formula  symmetry  case  functional  result  measured
chalcopyrite silver aluminium diselenide  -  -  r2SCAN meta-GGA  density 4.94 g/cm³; cohesive energy 3.62 eV/atom  density 5.07 g/cm³ (chalcopyrite, X-ray)
Ca5Sb3  P63/mcm  -  GGA-PBEsol  shear modulus 28.8 GPa; Young's modulus 70 GPa  -
Hg4SiS6  Cc  -  HSE06 hybrid DFT  calculated least direct gap 1.30 eV; calculated band gap with spin-orbit coupling 1.27 eV  -
SrCa3Pt  Cmmm  (0 1 0)-oriented surface  r2SCAN meta-GGA  work function 2.56 eV  -
Ti5Sn3O  P63/mcm  -  r2SCAN meta-GGA  volume 16.6 Å³/atom  -
LaNiCl  R-3m  -  r2SCAN+rVV10  formation energy -1.40 eV/atom  -
Cu4ZnAl  P3m1  -  the RPA on formation and cohesion (on r2SCAN's orbitals)  formation energy by the RPA -0.138 eV per atom; cohesive energy by the RPA 3.03 eV per atom  -
Ag2In2SeS3  C2  -  derived from DFT (r2SCAN)  band gap of the r2SCAN run from which G0W0 starts 0.74 eV  -